1. EuHBr (P4/nmm, tetragonal): HSE06 electronic permittivity 4.28, refractive index 2.07, birefringence 0.018, reflectance below the gap 0.121, electronic polarisability 7.76 Å³ per formula unit
2. MgInAlO4 (P4122, tetragonal): HSE06 electronic permittivity 3.39, refractive index 1.84, birefringence 0.003, reflectance below the gap 0.087, electronic polarisability 8.00 Å³ per formula unit
3. Mg6CdZnO8 (P4/mmm, tetragonal): HSE06 electronic permittivity 3.40, refractive index 1.84, birefringence 0.028, reflectance below the gap 0.088, electronic polarisability 16.9 Å³ per formula unit
4. Ca2Ta2O7 (Cmc21): r2SCAN electronic permittivity 4.17, ionic permittivity 62.7, refractive index 2.04, birefringence 0.066, reflectance below the gap 0.117, electronic polarisability 17.7 Å³ per formula unit
5. K3NdV2O8 (P21/m, monoclinic): HSE06 electronic permittivity 3.09, refractive index 1.76, birefringence 0.071, reflectance below the gap 0.075, electronic polarisability 21.7 Å³ per formula unit
6. Cs2LiVS4 (Fddd, orthorhombic): r2SCAN and r2SCAN+rVV10 electronic permittivity 3.65, ionic permittivity 2.65, refractive index 1.91, birefringence 0.104, reflectance below the gap 0.098, electronic polarisability 26.9 Å³ per formula unit
7. BaZrGe3O9 (P-6c2): HSE06 electronic permittivity 2.97, refractive index 1.72, birefringence 0.022, reflectance below the gap 0.071, electronic polarisability 20.8 Å³ per formula unit
8. BaSe3 (P-421m): HSE06 electronic permittivity 6.82, refractive index 2.61, birefringence 0.078, reflectance below the gap 0.199, electronic polarisability 17.7 Å³ per formula unit
9. FeAs4 (C2/m): HSE06 electronic permittivity 16.2, refractive index 4.02, birefringence 0.128, reflectance below the gap 0.362, electronic polarisability 18.0 Å³ per formula unit
10. Na2BaCoV2O8 (P-3): r2SCAN+U and HSE06 electronic permittivity 3.52, ionic permittivity 8.06, refractive index 1.88, birefringence 0.035, reflectance below the gap 0.093, electronic polarisability 20.3 Å³ per formula unit
11. Pr2Mn2O3Se2 (I4/mmm, tetragonal): HSE06 electronic permittivity 5.95, refractive index 2.44, birefringence 0.113, reflectance below the gap 0.175, electronic polarisability 23.7 Å³ per formula unit
12. La2Si3O9 (P63/m, hexagonal): HSE06 electronic permittivity 2.86, refractive index 1.69, birefringence 0.012, reflectance below the gap 0.066, electronic polarisability 18.5 Å³ per formula unit
13. SiSeS (Ima2): r2SCAN and r2SCAN+rVV10 electronic permittivity 4.32, ionic permittivity 1.19, refractive index 2.08, birefringence 0.388, reflectance below the gap 0.123, electronic polarisability 9.89 Å³ per formula unit
14. CaIn2Te4 (Cccm, orthorhombic): r2SCAN and r2SCAN+rVV10 electronic permittivity 9.00, ionic permittivity 7.29, refractive index 3.00, birefringence 0.562, reflectance below the gap 0.250, electronic polarisability 41.2 Å³ per formula unit
15. Zn2CrF6 (P21/c, monoclinic): r2SCAN+U and HSE06 electronic permittivity 2.28, ionic permittivity 4.06, refractive index 1.51, birefringence 0.055, reflectance below the gap 0.041, electronic polarisability 8.06 Å³ per formula unit
16. In2SeS (P3m1): r2SCAN and r2SCAN+rVV10 electronic permittivity 6.40, ionic permittivity 3.20, refractive index 2.53, birefringence 0.256, reflectance below the gap 0.188, electronic polarisability 19.8 Å³ per formula unit
17. LaZnFeSnO6 (Pc): r2SCAN+U and HSE06 electronic permittivity 4.48, ionic permittivity 14.2, refractive index 2.12, birefringence 0.046, reflectance below the gap 0.129, electronic polarisability 15.8 Å³ per formula unit
18. YScSi2O7 (C2, monoclinic): r2SCAN electronic permittivity 3.22, ionic permittivity 6.40, refractive index 1.79, birefringence 0.068, reflectance below the gap 0.081, electronic polarisability 13.6 Å³ per formula unit
19. GeSi (P-6m2, hexagonal): r2SCAN electronic permittivity 12.8, ionic permittivity 0.00, refractive index 3.58, birefringence 0.175, reflectance below the gap 0.317, electronic polarisability 8.12 Å³ per formula unit
20. BaTe2F10 (C2/c, monoclinic): r2SCAN and r2SCAN+rVV10 electronic permittivity 2.57, ionic permittivity 5.30, refractive index 1.60, birefringence 0.076, reflectance below the gap 0.054, electronic polarisability 15.7 Å³ per formula unit
21. K2NaInP2 (Ibam, orthorhombic): r2SCAN and r2SCAN+rVV10 electronic permittivity 5.83, ionic permittivity 5.36, refractive index 2.41, birefringence 0.367, reflectance below the gap 0.172, electronic polarisability 23.7 Å³ per formula unit
22. Nd4FeOS6 (P63mc, hexagonal): HSE06 electronic permittivity 6.56, refractive index 2.56, birefringence 0.040, reflectance below the gap 0.192, electronic polarisability 39.4 Å³ per formula unit
23. Ca2H3Br (P-3m1): r2SCAN electronic permittivity 4.38, ionic permittivity 9.07, refractive index 2.09, birefringence 0.126, reflectance below the gap 0.125, electronic polarisability 11.4 Å³ per formula unit
24. CaPtF5 (C2/c): r2SCAN and HSE06 electronic permittivity 2.72, ionic permittivity 3.22, refractive index 1.65, birefringence 0.341, reflectance below the gap 0.060, electronic polarisability 9.68 Å³ per formula unit
25. Mg14FeCrO16 (Pmmm, orthorhombic): HSE06 electronic permittivity 3.21, refractive index 1.79, birefringence 0.011, reflectance below the gap 0.081, electronic polarisability 30.7 Å³ per formula unit
26. PbPtF6 (R-3m, rhombohedral): r2SCAN (remark: has imaginary modes) electronic permittivity 3.32, refractive index 1.82, birefringence 0.115, reflectance below the gap 0.085, electronic polarisability 11.3 Å³ per formula unit, highest polar longitudinal frequency 609 cm-1
27. orthorhombic CsAlH4: r2SCAN electronic permittivity 2.50, ionic permittivity 3.59, refractive index 1.58, birefringence 0.004, reflectance below the gap 0.051, electronic polarisability 9.42 Å³ per formula unit
28. Cu2MnGeS4 (I-42m, tetragonal): r2SCAN and HSE06 electronic permittivity 6.56, ionic permittivity 2.14, refractive index 2.56, birefringence 0.072, reflectance below the gap 0.192, electronic polarisability 23.5 Å³ per formula unit
29. CaWON2 (P1): r2SCAN electronic permittivity 8.79, ionic permittivity 44.7, refractive index 2.96, birefringence 0.310, reflectance below the gap 0.246, electronic polarisability 10.5 Å³ per formula unit
30. Dy2O2(CN2) (P-3m1, trigonal): r2SCAN electronic permittivity 3.83, ionic permittivity 6.97, refractive index 1.96, birefringence 0.289, reflectance below the gap 0.105, electronic polarisability 11.2 Å³ per formula unit
31. Cs2LiVO4 (Cmc21, orthorhombic): r2SCAN electronic permittivity 2.95, ionic permittivity 4.89, refractive index 1.72, birefringence 0.018, reflectance below the gap 0.070, electronic polarisability 14.2 Å³ per formula unit
32. Sc(H2PO4)3 (R3c): HSE06 electronic permittivity 2.26, refractive index 1.50, birefringence 0.030, reflectance below the gap 0.040, electronic polarisability 18.3 Å³ per formula unit